Q: What does bond-order (force field) give for Cd2SeTe (space group Cm)?
A: The cell volume per atom is 30.6 Å3/atom.

Task: estimate the vdW-DF2 result for a neutral Si vacancy (site 2 of 4) in TiNi3Si4 (space group Pm) (32-atom cell, from the pure elements) (remark: doubtful: it includes the strain energy of another functional's geometry).
Answer: formation energy -0.85 eV

Q: What does MVS give for Ga6HgCd2Hf3 (space group C2/m, #12)?
A: The theoretical band gap Eg is 0.00 eV.

Q: What does GGA-PBEsol give for the (10-10) face of AuCa6Sb2 (space group P-62m, #189) (7.1 Å film)?
A: The specific surface energy is 0.64 J/m².

Q: What does MACE-MPA-0+D3(BJ) (machine-learned potential) give for MgCaTe2O8 (space group P-3m1, #164)?
A: The second-order elastic constant C11 is 133.2 GPa, the second-order elastic constant C12 is 77.10 GPa, the second-order elastic constant C13 is 41.41 GPa, the second-order elastic constant C33 is 85.48 GPa, the second-order elastic constant C44 is -7.98 GPa and the Γ-point frequency of the computational cell's topmost phonon branch is 822.0 cm-1.

Task: estimate the r²SCAN result for neutral S_Ga (next to 1 Ga, 2 S and 1 Se) in a sheet of Ga2SeS (32-atom cell).
Answer: distance between the outermost atomic planes 5.106 angstrom, average nearest-neighbor outward relaxation at the defect site 0.173 angstrom and largest atomic shift in the host crystal 0.574 angstrom

Q: What does PBEsol+DMFT give for the (110) face of Heusler AlRh2Mn (8.4 Å film)?
A: The highest long-lived on-site d-electron moment in the paramagnetic (PM) phase is 4.075 μB and the largest instantaneous d-shell moment m_inst is 4.161 μB.

Q: What does HSE give for the (11-20) surface of PbSn2Se2Te (space group P3m1) (8.6 Å film)?
A: The theoretical band gap Eg is 1.35 eV.

Q: What does HSE give for the (110) face of Sn4AuSb3 (space group Pmn21, #31) (12.0 Å film)?
A: The ionization potential is 4.63 eV.

Task: estimate the r2SCAN+D3(BJ) result for a 2D sheet of GaTeSiAs (space group P3m1, #156) (4 layers).
Answer: cleavage energy 0.31 J/m²

Task: estimate the r2SCAN+SOC result for the (001) face of Sc2YTe4 (space group C2/m, #12) (6.4 Å film).
Answer: work function 4.90 eV

Q: What does GGA-PBEsol give for CrRbSe2 (space group R-3m, #166)?
A: The second-order elastic constant C33 is 85.74 GPa, the second-order elastic constant C44 is 30.04 GPa, the highest spin moment of any atom is 2.991 μB, the Voigt-Reuss-Hill Poisson ratio ν_VRH is 0.254, the polycrystalline longitudinal sound velocity is 4.135 km s⁻¹ and the vt (polycrystal) is 2.375 km s⁻¹.